DFT results

Compound; Symmetry; System; Functional; Result
SrNiSO6; P312; ε_biax = +1% in the (0001) plane, all other strains zero; HSE06; "nearest-neighbor distance averaged over all atoms 1.770 Å; minimum first-shell coordination distance d_min of Ni 1.861 Å; maximum first-shell bond length around nickel 1.861 Å"
rubidium calcium magnesium antimonide (Rb2CaMgSb2); P-4m2; uniaxial strain ∥ [001]: +1%, transverse dimensions constant; HSE06; "nearest-neighbor distance averaged over all atoms 3.340 Å; minimum first-shell coordination distance d_min of Mg 3.069 Å; maximum first-shell bond length around magnesium 3.069 Å"
lanthanum platinum aluminum germanide (LaPtAlGe); Cmcm; uniaxial strain ∥ [010]: +2%, transverse dimensions constant; r2SCAN; "nearest-neighbor distance averaged over all atoms 2.703 Å; minimum first-shell coordination distance d_min of Ge 2.497 Å; maximum first-shell bond length around germanium 2.602 Å"
C40 VSi2; P6222; +2% uniaxial strain along [0001], other dimensions held; r2SCAN; "nearest-neighbor distance averaged over all atoms 2.509 Å; minimum first-shell coordination distance d_min of V 2.525 Å; maximum first-shell bond length around vanadium 2.649 Å"
ordered Al0.625Ga0.375N; C222; uniaxial strain ∥ [100]: +1.5%, transverse dimensions constant; HSE06; "nearest-neighbor distance averaged over all atoms 2.029 Å; minimum first-shell coordination distance d_min of Ga 2.062 Å; maximum first-shell bond length around gallium 2.103 Å"
Nb3MoRu2; P4/mmm; +1.5% uniaxial strain along [001], other dimensions held; r2SCAN; "nearest-neighbor distance averaged over all atoms 2.744 Å; minimum first-shell coordination distance d_min of Mo 2.748 Å; maximum first-shell bond length around molybdenum 2.748 Å"
trigonal selenium; P3121; +2.25% [0001]/[1-100] shear strain; HSE06+D3; "nearest-neighbor distance averaged over all atoms 2.349 Å; minimum first-shell coordination distance d_min of Se 2.349 Å; maximum first-shell bond length around selenium 2.349 Å"
hexagonal lanthana; -; uniaxial strain ∥ [11-20]: +2%, transverse dimensions constant; PBEsol; "nearest-neighbor distance averaged over all atoms 2.430 Å; minimum first-shell coordination distance d_min of La 2.366 Å; maximum first-shell bond length around lanthanum 2.735 Å"